Computed values

[r2SCAN+U] MnPdRuO6 (C2/c): m(Mn) = 3.33 μ_B, m(Ru) = -1.37 μ_B
[DFT (r2SCAN)] Ba2RuN3 (Cmce, orthorhombic): m(Ru) = 0.29 μ_B
[DFT (r2SCAN)] CuZnAs2O7 (P21/c): elastic stiffness C46 = -15.4 GPa
[DFT (r2SCAN)] Ba3Ag2Ge2 (C2/m, monoclinic): mean Bader effective charge QB of Ba = 1.21 e, mean Bader effective charge QB of Ag = -0.65 e, mean Bader effective charge QB of Ge = -1.17 e